First-principles data

The band of the umbrella of CH3 bonded to C (mixed with the wag of CH2 bonded to C and O; 2 modes per cell) at the reacting site after the step O-H* + SiMe3(OEt) → O-SiMe2(OEt)* + CH4 on amorphous SiO2 surface with 4.1 OH groups per nm² (1.5 nm² surface cell) was studied in r2SCAN+rVV10 (remark: not checked against measurements; one small patch, and a learned potential made the glass; the product may have lower forms), where its infrared intensity (per cell, field normal to the surface) equals 1.5 km/mol.